Compound & Space group & System & Method & Remark & Energy relative to the Fm-3m order [meV/atom] \\
\hline
tetragonal Ba$_2$ZrSnO$_6$ & No. 123 & P4/mmm ordering, 33% unlike pairs & GGA-PBEsol & - & 17.17 \\
tetragonal BaPbNb$_2$O$_6$ & No. 123 & P4/mmm ordering, 67% unlike pairs & SevenNet-0 (machine-learned potential) & - & 2.288 \\
tetragonal dicesium sodium yttrium hexachloride & No. 123 & P4/mmm ordering, 67% unlike pairs & LDA & - & 40.97 \\
tetragonal barium yttrium niobate & No. 123 & P4/mmm ordering, 33% unlike pairs & PET-OMat-S (machine-learned potential) & - & 110.6 \\
tetragonal BST 50/50 & No. 123 & P4/mmm ordering, 33% unlike pairs & PBE0 & doubtful: it includes the strain energy of another functional's geometry & -7.235 \\
tetragonal Cs$_2$HgSe & No. 123 & P4/mmm ordering, 33% unlike pairs & GGA-PBEsol & - & 108.9 \\
tetragonal Sr$_2$HfTiO$_6$ & No. 123 & P4/mmm ordering, 33% unlike pairs & PBEsol+U & doubtful: it includes the strain energy of another functional's geometry & 13.71 \\
tetragonal Sr$_2$FeOsO$_6$ & No. 123 & P4/mmm ordering, 33% unlike pairs & LDA & doubtful: it includes the strain energy of another functional's geometry & -19.75 \\
tetragonal BiInH$_6$ & No. 123 & P4/mmm ordering, 33% unlike pairs & MACE-MPA-0 (machine-learned potential) & - & 21.25 \\
tetragonal LiSr$_2$ReO$_6$ & No. 123 & P4/mmm ordering, 67% unlike pairs & LDA & doubtful: it includes the strain energy of another functional's geometry & 198.2 \\
tetragonal caesium silver bismuth bromide & No. 123 & P4/mmm ordering, 33% unlike pairs & PBEsol+D3 & doubtful: it includes the strain energy of another functional's geometry & 77.44 \\
tetragonal cesium lithium lanthanum chloride & No. 123 & P4/mmm ordering, 67% unlike pairs & GGA-PBE & - & 47.35 \\
tetragonal Sr$_2$TiSnO$_6$ & No. 123 & P4/mmm ordering, 33% unlike pairs & PET-MAD-S 1.6 (machine-learned potential) & - & 10.07 \\
tetragonal Rb$_2$ScAgBr$_6$ & No. 123 & P4/mmm ordering, 33% unlike pairs & LDA & doubtful: it includes the strain energy of another functional's geometry & 45.00 \\
tetragonal MgPb$_2$TeO$_6$ & No. 123 & P4/mmm ordering, 33% unlike pairs & GGA-PBE & - & 126.9 \\
tetragonal Ba$_2$SnPbO$_6$ & No. 123 & P4/mmm ordering, 33% unlike pairs & HSE & doubtful: it includes the strain energy of another functional's geometry & 10.74 \\
TaMo3 & P4/mmm & - & SevenNet-l3i5 (machine-learned potential) & - & -16.26 \\
Cs2LiSbCl6 & P4/mmm & P4/mmm order with 67% unlike pairs & GGA-PBEsol & - & 37.00 \\